Simulation summary

Q: What does r²SCAN ΔSCF on HSE06 geometries give for a Si atom (bonded to 1 H at 1.48 Å, 1 O at 1.62 Å and 2 Si at 2.30 to 2.31 Å; bonded to the added H; 2.3 Å into the Si from the interface) at a regular Si-Si bond with added H (charge 0; spin moment 1 μB; 1.8 Å into the Si from the interface) in a stack of structural model 2 of SiO₂ on (001)-oriented Si (remark: atoms' shifts narrowly missed their lab check; one small model of the interface; the mean of any spin-split line; atoms move off their sites; the passivant doesn't stay bonded at the defect; the named bond stays whole, and another breaks; the frozen core made Si's shifts 12% too large in test molecules)?
A: The ΔBE(Si 2p) vs. the interior mean of defect-free Si is 0.72 eV.

Task: estimate the PBEsol on HSE06 geometries result for the model's 20 Ga atoms bonded to four As in the In0.5Ga0.5As in a stack of Al₂O₃/cation-terminated In₀.₅Ga₀.₅As(001) (remark: atoms' shifts narrowly missed their lab check; one small model of the interface; the alloy is an ordered stand-in).
Answer: avg. initial-state Ga 2p CLS vs. mean BE in the In₀.₅Ga₀.₅As interior 0.00 eV, minimum initial-state Ga 2p core-level shift relative to the mean line inside the In₀.₅Ga₀.₅As -0.09 eV and highest initial-state Ga 2p binding-energy shift ΔE_B, measured from the mean peak position inside the In₀.₅Ga₀.₅As 0.07 eV

Q: What does optB86b-vdW give for a bilayer of WSSe (S-W-Se from the bottom) on MoSSe (Se-Mo-S from the bottom) midway between AbA BaB and AbA CbC stacking (site letters run upward, cations lowercase and anions uppercase, layers constrained to equal in-plane lattice constants) (remark: not checked against measurements; sensitive to the choice of valence shells)?
A: The stacking energy relative to AbA BaB is 18.19 meV per unit cell and the interlayer distance between facing atomic planes is 3.153 Å.

Task: estimate the r²SCAN+rVV10//rev-vdW-DF2 result for the reaction Co(tmeda)Cl2* + SiH3* → Co(tmeda)Cl* + SiH3Cl* on Co/Si-terminated CoSi(100) (tmeda: tetramethylethylenediamine) (remark: this method puts whole depositions too far uphill; the energy of spin polarization is rev-vdW-DF2's; the slab's lower magnetic state isn't used).
Answer: reaction energy with each species adsorbed separately 0.40 eV